DFT results

1. the reaction Si3H8* → SiH3SiHSiH3* + H* on Co/Si-terminated CoSi(100) precovered with 0.6 iPr-dad per nm², 1.56 nm² cell, iPr-dad: 1,4-diisopropyl-1,4-diazabutadiene: rev-vdW-DF2 (remark: this method missed its lab check on clean surfaces' barriers) E_a of the reverse step, with the products adsorbed apart as the reference 0.94 eV, TS energy vs. gas-phase reactant -3.22 eV
2. interstitial Cl in amorphous InGaZnO4 of low density (4.75 g/cm³), mean over sites: DD-PBE0 (remark: a learned potential made the glass; not checked against measurements; a lower hop is often missed; one hop doesn't show how mobile it is) lowest single-jump migration energy of Cl (charge -1) 0.84 eV
3. titanium silicocarbide in P6_3/mmc, hexagonal, molybdenum substituting for titanium (MoTi), energetically preferred site among the inequivalent ones: optB86b-vdW on r2SCAN geometries (remark: not checked against measurements) dissolution energy of Mo with elemental bulk Mo and Ti as reference states 1.10 eV
4. galena (lead(II) sulfide) in Fm-3m, cubic, tantalum substituting for lead (TaPb), Δμ_i = 0 for all elements, relative to the elemental phases: r2SCAN+rVV10 with HSE06 band edges (remark: not checked against measurements) formation energy (E_F = E_g/2) -0.77 eV, equilibrium charge state for a mid-gap Fermi level 3 e
5. atomic H on Si-terminated IrSi(011) (b < a < c setting) with 5.1 F per nm² preadsorbed, cell cross-section 1.57 nm^2: RPBE//rev-vdW-DF2 (remark: the same calculation in rev-vdW-DF2 missed its lab check on clean surfaces) formation energy referenced to gas-phase H2 -0.44 eV, adsorption energy penalty vs. the clean surface (positive = weaker binding) -0.21 eV
6. non-crystalline In–Ga–Zn oxide with [In]:[Ga]:[Zn] = 1:1:4, O atom (bonded to 1 In, 1 Ga and 2 Zn; 2.82 Å from the defect) at an O vacancy with one H 2.1 Å away (charge -1; as H on metal; the missing O was bonded to 1 Ga and 2 Zn; the metals nearest to the vacant site are Ga at 1.5 Å, Zn at 1.6 Å, Zn at 1.9 Å, Ga at 3.3 Å and Zn at 3.4 Å): DFT (r2SCAN) (remark: such values missed their lab check; a learned potential made the glass; it may ionize in a larger cell; metals trap two of the electrons, and in HSE06 such forms are almost never as stable as charge +1) ¹⁷O QCC (C_Q) 3.33 MHz, EFG asymmetry parameter η 0.51
7. (110) facet of MgF2, reaction Mg(OiPr)* + F* + iPrOH(g) → Mg(OiPr)2* + HF(g) at a top Mg atom (originally bonded to 5 F), 1.58 nm^2 surface supercell: HSE06-D3(BJ)//r2SCAN+rVV10 (remark: not checked against measurements; a state may be metastable) energy of reaction for ligand uptake 1.14 eV
8. reaction Ir(hfac)(CO)2* → Ir(hfac)(CO)* + CO* on Ir(111) precovered with 5.6 CO per nm², 1.61 nm² cell, hfac: hexafluoroacetylacetonate: harmonic transition-state theory on r2SCAN+rVV10//rev-vdW-DF2 (remark: the same calculation in rev-vdW-DF2 missed its lab check on clean surfaces' barriers; may be too fast, as any rise to the separated fragments isn't counted) log10(k_f/s⁻¹) at 200 °C 11.0, log10(k_f/s⁻¹) at 300 °C 11.3, log10(k_f/s⁻¹) at 400 °C 11.5, log10 of the reactive uptake coefficient at 300 °C, excluding site blocking by the layer 0.0
9. Zn2SnO4 (P4122) with Ge on 12.5% of the Zn sites (3.1×10²¹ cm⁻³), periodic array of neutral dopants, site beside 4 O, at the undoped r2SCAN lattice, site symmetry 2, no spin-orbit coupling: HSE06 on r2SCAN geometries (remark: not checked against measurements; another form is close in energy, and other methods may prefer it) computed mean energy of the in-gap impurity band above the valence band maximum 2.44 eV, computed lower edge of the impurity band (IB) in the bandgap relative to E_V 1.40 eV, computed energy above the VBM of the top of the impurity band in the bandgap 2.77 eV, in-gap impurity band (IB) occupancy 100 %, Ge character of the in-gap impurity band 33 %, contribution from the neighbours of Ge to the impurity band in the band gap 49 %
10. monoclinic ZrO2 in P21/c, Cl on O's site next to Ga on Zr's site, charge -2, on the O site with 3 Zr at 2.05 to 2.16 Å: DFT (r2SCAN) net Bader charge of one oxygen atom located 3.8 Å from the centre of the defect -1.30 e, net Bader charge of one oxygen atom located 3.9 Å from the centre of the defect -1.36 e, net Bader charge of one zirconium atom located 4.4 Å from the centre of the defect 2.67 e, net Bader charge of one zirconium atom located 5.0 Å from the centre of the defect 2.65 e
11. beta-gallium(III) oxide, zinc–chlorine complex (ZnGa–ClO), minimum-energy configuration at every charge state: hybrid DFT (HSE06) (remark: the supercell may bias an open shell's anisotropy; a charge isn't stable at this strain; not checked against measurements) (+2/+1) charge transition level above the VBM at -2% biaxial strain in the (001) plane 0.535 eV
12. added Au atom in a-Si2N2O, for q = 0, averaged over cells with only the lowest-energy site of each counted: DFT (r2SCAN) (remark: a learned potential made the glass; charge or spin leaves the guest in some cells) QTAIM charge of Au -0.39 e, total magnetic moment 1 μB